Calculated properties

Crystal  Case  Theory  Remark  Result
freestanding ZrO2 membrane with (111) faces and 5 cation layers, derived from the polar oIII polymorph (Pca2_1)  polar along c, each face carrying 2 × 2 F in place of 2 O per 46 Å²  r2SCAN+rVV10  not checked against measurements; it may have no barrier to the lower form; only metastable  polar displacement at the film center normalized to the bulk value (along the bulk polar direction) 63 %; in-plane polar displacement of cations relative to anions at the film centre (magnitude) 0.185 Å; relative cation–anion displacement at the centre of the film (positive for cations shifted towards the positive surface) 0.056 Å
freestanding HfO2 membrane with (001) faces and 6 cation layers, derived from the polar oIII polymorph (Pca2_1)  c is the polar axis, positive surface N-doped and negative surface F-doped, each on 1 of its O sites per 26 Å² cell  r2SCAN+rVV10  not checked against measurements  polar displacement at the film center normalized to the bulk value (along the bulk polar direction) 110 %; in-plane polar displacement of cations relative to anions at the film centre (magnitude) 0.013 Å; relative cation–anion displacement at the centre of the film (positive for cations shifted towards the positive surface) 0.317 Å
freestanding Hf0.5Zr0.5O2 membrane with (010) faces and 6 cation layers, derived from the polar oIII polymorph (Pca2_1)  1 HCl adsorbed for every 27 Å² of each face, alternately stacked Hf and Zr planes, polar direction parallel to c  r2SCAN+rVV10  not checked against measurements  polar displacement at the film center normalized to the bulk value (along the bulk polar direction) 108 %; in-plane polar displacement of cations relative to anions at the film centre (magnitude) 0.313 Å; magnitude of the out-of-plane cation–anion polar displacement at the film center 0.000 Å
free-standing wurtzite (P6_3mc) GaN(10-10) slab with 6 cation layers  ε_∥ = -2% (biaxial), no surface passivation  r2SCAN+rVV10  not checked against measurements  polar displacement at the film center normalized to the bulk value (along the bulk polar direction) 101 %; in-plane polar displacement of cations relative to anions at the film centre (magnitude) 0.616 Å; magnitude of the out-of-plane cation–anion polar displacement at the film center 0.000 Å
free-standing wurtzite (P6_3mc) ZnO(10-10) slab with 6 cation layers  2×1 slab, coverage of 2 HF per 34 Å² on each face  r2SCAN+rVV10  not checked against measurements  polar displacement at the film center normalized to the bulk value (along the bulk polar direction) 100 %; in-plane polar displacement of cations relative to anions at the film centre (magnitude) 0.623 Å; magnitude of the out-of-plane cation–anion polar displacement at the film center 0.000 Å
free-standing wurtzite (P6_3mc) AlN(10-10) slab with 6 cation layers  2×1 slab, coverage of 2 H2O per 31 Å² on each face  r2SCAN+rVV10  not checked against measurements  polar displacement at the film center normalized to the bulk value (along the bulk polar direction) 100 %; in-plane polar displacement of cations relative to anions at the film centre (magnitude) 0.588 Å; magnitude of the out-of-plane cation–anion polar displacement at the film center 0.000 Å